DFT results

MACE-MPA-0 (machine-learned potential) predicts that ordered PbSe$_{0.5}$Te$_{0.5}$ (P3m1, #156) has a min. optical phonon freq. at Γ (imag. as negative) of 27.46 cm^-1.
PBEsol0 gives Ge2Sb2Te5 (P1) (P1 order with 44% unlike pairs) a calculated band gap E$_g$ of 1.2 eV. Measurements on Ge2Sb2Te5 (amorphous) find an optical gap of 0.7 eV (approximate).
DFT (r2SCAN) gives a 2D form of In$_3$GaSe$_3$S (strained +0.75% along both in-plane axes) a total energy per atom referenced to zero strain of 0.941 meV per atom and a mean normal membrane stress (tension positive) of 0.593 N/m.
DFT-PBE predicts that SnGeSi$_2$O$_8$ (I$\bar{4}$m2, #119) (remark: doubtful: it includes the strain energy of another functional's geometry) has a ΔE$_f$ of -1.8 eV atom⁻¹.
DFT-PBE gives δ-molybdenum mononitride (P6$_3$mc, #186) (+3% uniaxial deformation along [0001], cell otherwise fixed) a mean density of states in a window of roughly ±0.4 eV centred on E$_F$ of 0.442 states/eV per atom.
GFN1-xTB (tight binding) gives ordered WS$_{1.5}$Se$_{0.5}$ (P2$_1$/m, #11) (remark: doubtful: it relaxed to a cell whose proportions differ from the given one's by over 8%) a volume of 17 Å3/atom.
AM05 gives ordered Sn$_{0.5}$Ge$_{0.5}$O$_2$ (Cmmm, #65) (under uniaxial strain of +0.5% in the [100] direction) a min. optical phonon freq. at Γ (imag. as negative) of 60.86 cm^-1.
EAM (force field) predicts that Fe$_2$PtPdNi$_8$ (Pm, #6) has a G$_{VRH}$ of 62.42 GPa, a VRH Young's modulus of 167.1 GPa, a Poisson's ratio (Hill) of 0.339, a polycrystalline longitudinal elastic wave velocity v$_l$ of 4.918 km/s, a polycrystalline shear wave velocity of 2.427 km/s and a Debye temperature derived from elastic moduli of 359.1 K.
DFT-PBEsol predicts that TiHfCN (P4/mmm, #123) (+1% (001) biaxial strain) has a min. optical phonon freq. at Γ (imag. as negative) of 222.3 cm^-1.
optB86b-vdW predicts that ZrNbN$_2$ (Fd$\bar{3}$m, #227) (remark: doubtful: it includes the strain energy of another functional's geometry) has a total energy with respect to the P4/mmm-ordered phase of -23.08 meV per atom.
PBE+U predicts that ZnCo$_2$Mn$_2$O$_8$ (C2, #5) has a magnetization M of 0.5 μ_B/atom.
rev-vdW-DF2 predicts that HfPdTe4 (P-3m1) has a volume of 28 Å3/atom.
DFT-PBE gives ordered Mg$_{0.5}$Zn$_{0.5}$O (Pmmn, #59) a static dielectric constant of 18.
DFT-PBEsol gives In$_6$PAs$_4$Sb (P3m1, #156) (remark: doubtful: it includes the strain energy of another functional's geometry) a ΔE$_f$ of -0.2 eV atom⁻¹.
DFT-PBE predicts that MoCo$_2$ (Fd$\bar{3}$m, #227) (in the TiCo$_2$ lattice) (remark: doubtful) has a magnetization M of 0.6 μ_B/atom.
SevenNet-l3i5 (machine-learned potential) predicts that AuCu$_2$Ti (F$\bar{4}$3m, #216) has a volume of 15 Å3/atom.
DFT (r2SCAN) predicts that thallium hexachlorostannate (Tl$_2$SnCl$_6$) (Fm$\bar{3}$m, #225) (-3.6% (001) biaxial strain) has a total energy per atom referenced to zero strain of 7.386 meV per atom and a half-trace of the in-plane stress tensor (compression negative) of -1.318 GPa.
rev-vdW-DF2 gives Al$_2$CTe (R3m, #160) ([1$\bar{1}$00], [0001] shear strain component = +4.5%) a total energy per atom referenced to zero strain of 2.650 meV per atom and a shear stress component of 0.931 GPa.
HSE06@PBE gives dipotassium sodium aluminum hexafluoride (K$_2$NaAlF$_6$) (Fm$\bar{3}$m, #225) a calculated lowest direct band-gap energy E$_{dir}$ of 9.414 eV.
DFT-PBEsol predicts that Ga$_3$ScO$_6$ (Cm, #8) (-2.4% (001) biaxial strain) has a m$_e$* of 0.32 m₀.
DFT-PBEsol predicts that Ta2MoReS8 (Cm) (+1.2% biaxial strain in the (100) plane) has a calculated band gap E$_g$ of 0.0 eV.
DFT (r2SCAN) predicts that ordered InP$_{0.2}$As$_{0.8}$ (I$\bar{4}$m2, #119) has a ΔE$_f$ of -0.4 eV atom⁻¹.
DFT-PBEsol gives In2SeS (Pmn21) a static dielectric constant of 21.
PBE+U gives Y$_2$CrMnO$_6$ (P2$_1$/c, #14) an a-axis lattice constant of 7.608 Å, a length of lattice vector b of 5.313 Å, a lattice constant c of 5.702 Å and an angle between the a and c axes of the conventional cell of 90.40 °.